With r2SCAN, we obtain for a (10-11)-oriented surface of millerite (NiS) (terminated by 2 S over 2 Ni) a vacuum work function of 5.62 eV.

Calculations on antisite zinc on the silver sublattice (ZnAg) in AgZn3InS5 (P1) (site 1a at 0.5 0.52 0.6) with HSE06 yield a (0/+1) thermodynamic transition level above the valence band edge of 2.37 eV and a (0/+1) thermodynamic transition level below the conduction band edge of 0.03 eV.

With r2SCAN+U, we obtain for BaSr2FeO5 (Immm) an on-site magnetic moment m_Fe of 3.52 Bohr magnetons.

Calculations on an oxygen monovacancy (VO) in BaSi2O5 (C2/c) (site 4e at 0 0.77 0.25) with DD-RSH-CAM (remark: further charges may be stable) yield a (0/+2) thermodynamic transition level above the valence band edge of 5.70 eV and a (0/+2) thermodynamic transition level below the conduction band edge of 3.42 eV.

Calculations on a silicon dopant on a gallium site (SiGa) in GaAl4P5 (Imm2) (in the growth that favours it most) with r2SCAN with HSE06 band edges yield a formation energy (E_F = E_g/2) of -0.10 eV.

Calculations on a hafnium dopant on a samarium site (HfSm) in CsSm(CO3)2 (C2/c) with HSE06 (remark: further charges may be stable; 4f levels left out) yield a (0/+1) thermodynamic transition level above the valence band edge of 5.00 eV and a (0/+1) thermodynamic transition level below the conduction band edge of 1.04 eV.

Calculations on a vanadium dopant on a magnesium site in wurtzite-derived Mg2PN3 with HSE06 yield a (+1/+2) thermodynamic transition level above the valence band edge of 0.55 eV, a (+1/+2) thermodynamic transition level below the conduction band edge of 4.52 eV, a (0/+1) thermodynamic transition level above the valence band edge of 2.36 eV, a (0/+1) thermodynamic transition level below the conduction band edge of 2.71 eV, a (-1/0) thermodynamic transition level above the valence band edge of 4.11 eV and a (-1/0) thermodynamic transition level below the conduction band edge of 0.95 eV.

Calculations on the oxygen self-interstitial (O_i) in beta-CaB4O7 with DD-RSH-CAM yield a (0/+1) thermodynamic transition level above the valence band edge of 2.49 eV, a (0/+1) thermodynamic transition level below the conduction band edge of 8.55 eV, a (-1/0) thermodynamic transition level above the valence band edge of 5.51 eV, a (-1/0) thermodynamic transition level below the conduction band edge of 5.52 eV, a (-2/-1) thermodynamic transition level above the valence band edge of 6.06 eV and a (-2/-1) thermodynamic transition level below the conduction band edge of 4.97 eV.